Calculated properties

gaseous SnH(NMe2), name: (dimethylamido)hydridotin | G0W0@ωB97X-D3(BJ)//ωB97X-D3(BJ) (remark: not checked against measurements) | binding energy of occupied level 8 (counted from the highest, with levels of like energy grouped) 15.5 eV | binding energy of occupied level 9 (counted from the highest, with levels of like energy grouped) 16.5 eV | binding energy of occupied level 10 (counted from the highest, with levels of like energy grouped) 20.2 eV | binding energy of occupied level 11 (counted from the highest, with levels of like energy grouped) 22.9 eV | binding energy of occupied level 12 (counted from the highest, with levels of like energy grouped) 27.3 eV
fluorinated (-111) facet of m-HfO2 carrying 18.3 F per square nanometre, reaction Hf(tfac)* + F* + Htfac(g) → Hf(tfac)2* + HF(g) (tfac = trifluoroacetylacetonate) at a top Hf atom (originally bonded to 6 F; already out on the surface, 6.3 Å from its lattice site), rebuilt surface geometry, in-plane cell area 1.31 nm² | RPBE//r2SCAN+rVV10 (remark: not checked against measurements; crowded by its periodic images; the surface has many rebuilt forms, and lower ones may exist; the surface is metastable, as it has a lower form) | reaction energy of the ligand's uptake 0.36 eV
Si-Si bond-cleavage reaction of SiH(OH)-SiH2 in the ring SiH(OH)(SiH2)5 with OH⁻ in aqueous medium (a-Si cluster model), 3 additional explicit water molecules, 1 M etchant, associative mechanism | r2SCAN-D4/SMD//B3LYP-D4 (remark: this method missed its lab check) | Gibbs energy of the reactant complex relative to the separated reactants (25 °C) -21.6 kJ/mol | Gibbs energy of the first transition state relative to the separated reactants (Si-O forms, 25 °C) 35.7 kJ/mol | Gibbs energy of the first intermediate relative to the separated reactants (adduct, 25 °C) 6.3 kJ/mol | Gibbs energy of the second transition state relative to the separated reactants (Si-Si breaks, 25 °C) 14.6 kJ/mol | Gibbs energy of the second intermediate relative to the separated reactants (with the bond broken and a new group on the center, 25 °C) -14.6 kJ/mol | Gibbs energy of the third transition state relative to the separated reactants (H transfer, 25 °C) -18.5 kJ/mol
reaction Ni(acac)* + H* → Ni* + Hacac* on Ni/Si-terminated NiSi(010) (axes b < a < c), Hacac: acetylacetone (enol), acac: acetylacetonate | harmonic transition-state theory on r2SCAN+rVV10//rev-vdW-DF2 (remark: the same calculation in rev-vdW-DF2 missed its lab check on barriers; the saddle is only one stage's, and another may be higher; DFT didn't follow the whole path) | log10 of the forward rate constant in s⁻¹ (200 °C, per site at unit coverages) -0.5 | log10 of the forward rate constant in s⁻¹ (300 °C, per site at unit coverages) 2.2 | log10 of the forward rate constant in s⁻¹ (400 °C, per site at unit coverages) 4.1 | log10 of the backward rate constant in s⁻¹ (300 °C, per site at unit coverages) -0.5
Si-N bond-breaking reaction in wet etching of silicon nitride (modeled as a Si(OH)3-NHSi(OH)3 cluster) by aqueous HF2⁻ with NH4⁺, 3 additional explicit water molecules, 1 M preassociated etchant, associative pathway | B3LYP-D4/C-PCM (remark: this method missed its lab check; ωB97M-V's Si-N barriers are far below those from measured etch rates) | Gibbs energy rise at 25 °C (between the two points that set ωB97M-V's barrier) 46.6 kJ/mol
OsAl (space group Pm-3m), Ir migration by the vacancy mechanism, on Al's site, paired with a vacancy of Al | PBEsol on r2SCAN geometries (remark: not checked against measurements; in the lowest pair an atom of Os has filled the Al vacancy and left its own site empty) | solute-vacancy binding energy (positive if they attract) 1.22 eV
TaB2 (space group P6/mmm), Li_i | r2SCAN (remark: not checked against measurements; the ideal crystal is unstable in this method; it pushes an atom of B off its site) | solution energy (against bulk Li) 5.88 eV
isolated slab with 6 metal-atom layers built from bulk ferroelectric Pca21 ZrO2 in the (111) orientation, polar axis along c, 1×2 supercell (92 Å²) with 2 OH⁻ adsorbed on the positive surface and 2 H⁺ on the negative surface, 2 Y substituting for Zr and 1 oxygen vacancy, dopants in the outermost cation layer of the negative polar surface | r2SCAN+rVV10 (remark: not checked against measurements; includes a lasting rearrangement of the host) | mean change on doping in the bond vectors of cation layer 1 (counted from the polarization's positive face) 0.00 Å | mean change on doping in the bond vectors of cation layer 2 (counted from the polarization's positive face) 0.00 Å | mean change on doping in the bond vectors of cation layer 3 (counted from the polarization's positive face) 0.01 Å | mean change on doping in the bond vectors of cation layer 4 (counted from the polarization's positive face) 0.02 Å | mean change on doping in the bond vectors of cation layer 5 (counted from the polarization's positive face) 0.10 Å | mean change on doping in the bond vectors of cation layer 6 (counted from the polarization's positive face) 0.41 Å